Simulation summary

PBEsol predicts that rutile platinum dioxide [P4_2/mnm, tetragonal] has a volume of 10.9 Å³/atom.
LDA predicts that ordered Zr0.5Hf0.5O2 [P-4m2, tetragonal] has a calculated band gap of 4.21 eV.
r2SCAN predicts that ordered PbS0.75Se0.25 [R-3m, rhombohedral] (+4.5% shear strain between [1-100] and [0001]) has a calculated band gap of 0.57 eV.
r2SCAN predicts that a sheet of SnS has an electron affinity of 2.98 eV.
HSE06 predicts that thallium tantalum selenide [I-43m, cubic] has a calculated band gap of 2.96 eV.
PBE gives Fe5Ni [Cmmm, orthorhombic] (-0.75% biaxial strain in the (001) plane) a longest distance from Ni to its first shell of neighbours of 2.491 Å and a strain normal to the (001) plane of 0.588 %.
rev-vdW-DF2 predicts that a two-dimensional structure of Hf2TiS3Se3 (remark: doubtful) has an ionization energy of 5.78 eV.
PET-OMat-S (machine-learned potential) predicts that Zr4Bi5P3 [Pm, monoclinic] has a lowest optical phonon at the zone centre (negative if imaginary) of 24.24 cm⁻¹.